reaction Ti(N(CH3)2)(Cp)* → Ti(Cp)* + N(CH3)2* on Si-terminated C49-TiSi2(021) (axes a < c < b) by optB88-vdW//rev-vdW-DF2 (remark: the same calculation in rev-vdW-DF2 missed its lab check; no saddle was found on the path) => energy of the proposed path's top above the adsorbed reactant 0.17 eV
surface reaction AlH$_2$Cl_ads → AlH$_2$_ads + Cl_ads on single-crystal Mo(110) by optB88-vdW//rev-vdW-DF2 (remark: the same calculation in rev-vdW-DF2 missed its lab check; no saddle, as the path falls straight to the products) => energy of the proposed path's top above the adsorbed reactant 0.01 eV, energy of the proposed path's top relative to the gas-phase reactant -3.00 eV
H-H bond scission in adsorbed H$_2$ to give 2 H* on Ru(10$\bar{1}$5) precovered by 11.8 O nm⁻², 1.35 nm² of surface per periodic cell by optB88-vdW//rev-vdW-DF2 (remark: the same calculation in rev-vdW-DF2 missed its lab check on clean surfaces' barriers; the search may have missed a lower arrangement of the layer; no saddle, and the path may rise further; the top lies below the separated reactants or products) => energy of the proposed path's top above the adsorbed reactant 0.15 eV, energy of the proposed path's top above the separately adsorbed products -0.07 eV, energy of the proposed path's top relative to the gas-phase reactant -0.10 eV
bond scission of adsorbed SiIOH that gives OH* and SiI* on Si-terminated MoSi$_2$(112) with the tetragonal crystal structure by RPBE//rev-vdW-DF2 (remark: no saddle, as the path falls straight to the products; further bonds break past the saddle) => energy of the proposed path's top above the adsorbed reactant 0.12 eV
elementary step SiBr$_2$CH$_3$* + * → SiBrCH$_3$* + Br* on tetragonal WSi$_2$(112) with Si termination by RPBE//rev-vdW-DF2 (remark: no saddle, as the path falls straight to the products) => energy of the proposed path's top above the adsorbed reactant 0.72 eV
reaction Al(CH3CH(CH2)CH3)(Cp)* → Al(CH3CH(CH2)CH3)* + (Cp)* on Al-terminated γ-TiAl(110) by optB88-vdW//rev-vdW-DF2 (remark: the same calculation in rev-vdW-DF2 missed its lab check; no saddle, as the path falls straight to the products) => energy of the proposed path's top above the adsorbed reactant 0.10 eV
Al(CH₃)Cl₂* fragmentation step giving AlCl₂* + CH₃* on an W(110) slab by optB88-vdW//rev-vdW-DF2 (remark: the same calculation in rev-vdW-DF2 missed its lab check; no saddle, as the path falls straight to the products) => energy of the proposed path's top above the adsorbed reactant 0.41 eV, energy of the proposed path's top relative to the gas-phase reactant -1.95 eV
Al(CH$_3$)$_2$Br* dissociation to Al(CH$_3$)Br* + CH$_3$* on Al$_3$Ta(110)-Al by r2SCAN+rVV10//rev-vdW-DF2 (remark: the same calculation in rev-vdW-DF2 missed its lab check; no saddle was found on the path; the top lies below the separated reactants or products) => energy of the proposed path's top above the adsorbed reactant 0.10 eV, energy of the proposed path's top relative to the gas-phase reactant -1.63 eV
elementary step Mo(NH$_3$)F* → Mo(NH$_2$)(HF)* on β-Mo$_2$N(001) with Mo/N termination by RPBE//rev-vdW-DF2 (remark: probably too high; no saddle, and the path may rise further) => energy of the proposed path's top above the adsorbed reactant 1.63 eV
P2(a) → 2 P(a), IrAl(110), Al/Ir termination by RPBE//rev-vdW-DF2 (remark: an adsorbate's atoms are at most weakly bonded to each other; no saddle, and the path may rise further) => energy of the proposed path's top above the adsorbed reactant 0.05 eV
Ti(CH$_3$)Br$_3$* dissociation to TiBr$_3$* + CH$_3$* on Al$_3$Ti(110)-Al by r2SCAN+rVV10//rev-vdW-DF2 (remark: the same calculation in rev-vdW-DF2 missed its lab check; a stray imaginary mode, so a lower structure may lie near; may include the slab's own magnetism; no saddle was found on the path) => energy of the proposed path's top above the adsorbed reactant 0.43 eV
reaction TaCp(CO)4* → TaCp(CO)3* + CO* on Si-terminated TaSi2(10-12) by RPBE//rev-vdW-DF2 (remark: the surface itself rearranges; no saddle, and the path may rise further; the reactant is unbound in this method, so this means little) => energy of the proposed path's top above the adsorbed reactant 0.32 eV
SiClF$_2$(ads) → SiF$_2$(ads) + Cl(ads) on Si-terminated RhSi(011) (MnP type, axes b < a < c) by rev-vdW-DF2 (remark: this method missed its lab check; no saddle was found on the path) => energy of the proposed path's top above the adsorbed reactant 0.00 eV
reaction Ir(EtCp)(chd)* → Ir(EtCp)* + chd* on Ir(211), chd: 1,3-cyclohexadiene by optB88-vdW//rev-vdW-DF2 (remark: the same calculation in rev-vdW-DF2 missed its lab check; no saddle was found on the path) => energy of the proposed path's top above the adsorbed reactant 0.73 eV, energy of the proposed path's top relative to the gas-phase reactant -4.11 eV
reaction Al(dmap)(CH3)* → Al(CH3)* + dmap* on Al/Ni-terminated NiAl(110), dmap: 1-dimethylamino-2-propoxide by optB88-vdW//rev-vdW-DF2 (remark: the same calculation in rev-vdW-DF2 missed its lab check; no saddle was found on the path) => energy of the proposed path's top above the adsorbed reactant 0.89 eV
*AlH(CH$_3$)$_2$Cl → *AlH(CH$_3$)$_2$ + *Cl on the Al/Co-terminated CoAl(110) facet by optB88-vdW//rev-vdW-DF2 (remark: the same calculation in rev-vdW-DF2 missed its lab check; no saddle, as the path falls straight to the products; further bonds break past the saddle; the top lies below the separated reactants or products) => energy of the proposed path's top above the adsorbed reactant -0.08 eV
surface reaction SiHCl_ads → SiH_ads + Cl_ads on single-crystal Rh(211) by rev-vdW-DF2 (remark: this method missed its lab check; no saddle, as the path falls straight to the products; the top lies below the separated reactants or products) => energy of the proposed path's top above the adsorbed reactant -0.05 eV
the reaction AlCpI2* → AlCpI* + I* on Al/Rh-terminated RhAl(110) by optB88-vdW//rev-vdW-DF2 (remark: the same calculation in rev-vdW-DF2 missed its lab check; the barrier may be far too high, as the path may not begin at the reactant's lowest pose; no saddle, as the path falls straight to the products; further bonds break past the saddle) => energy of the proposed path's top above the adsorbed reactant 0.30 eV, energy of the proposed path's top relative to the gas-phase reactant -2.66 eV
the reaction AlH3(N(CH3)3)* → AlH3* + N(CH3)3* on Al-terminated θ-CuAl2(001) precovered with 8.2 Cl per nm², 1.46 nm² cell by r2SCAN+rVV10//rev-vdW-DF2 (remark: the same calculation in rev-vdW-DF2 missed its lab check on clean surfaces' barriers; the surface itself rearranges; no saddle, and the path may rise further) => energy of the proposed path's top above the adsorbed reactant 1.52 eV
surface reaction SiHCl$_2$* → SiHCl* + Cl* on the Si-terminated PtSi(011) surface (axes b < a < c) by optB88-vdW//rev-vdW-DF2 (remark: the same calculation in rev-vdW-DF2 missed its lab check; no saddle was found on the path) => energy of the proposed path's top above the adsorbed reactant 0.34 eV
*Al(C$_2$H$_5$)$_2$Br → *Al(C$_2$H$_5$)$_2$ + *Br on the Al/Sc-terminated Al$_3$Sc(111) facet by optB88-vdW//rev-vdW-DF2 (remark: the same calculation in rev-vdW-DF2 missed its lab check; an earlier saddle may be higher; no saddle was found on the path; the top lies below the separated reactants or products) => energy of the proposed path's top above the adsorbed reactant -0.01 eV, energy of the proposed path's top relative to the gas-phase reactant -1.81 eV
reaction Ti(CH3CH(CH3)O)4(NH3)* → Ti(CH3CH(CH3)O)4* + NH3* on N/Ti-terminated TiN(100) by optB88-vdW//rev-vdW-DF2 (remark: the same calculation in rev-vdW-DF2 missed its lab check; no saddle was found on the path) => energy of the proposed path's top above the adsorbed reactant 0.39 eV
reaction Ru(chd)(CO)2* → Ru(CO)2* + chd* on Al-terminated RuAl(100), chd: 1,3-cyclohexadiene by rev-vdW-DF2 (remark: this method missed its lab check; no saddle was found on the path) => energy of the proposed path's top above the adsorbed reactant 0.77 eV
surface reaction SiH$_3$Cl* → SiH$_3$* + Cl* on the Si-terminated IrSi(011) surface (axes b < a < c) by rev-vdW-DF2 (remark: this method missed its lab check; no saddle, as the path falls straight to the products; further bonds break past the saddle; the top lies below the separated reactants or products) => energy of the proposed path's top above the adsorbed reactant -0.03 eV, energy of the proposed path's top relative to the gas-phase reactant -0.42 eV